Simulation summary

With PBEsol, we obtain for a film, in (001) orientation, of magnesium tantalum germanide (MgTaGe) (slab thickness of about 14 Å, surface indexed in the ordered cell) a density of states within about 0.2 eV of the Fermi energy of 0.578 states/eV per atom.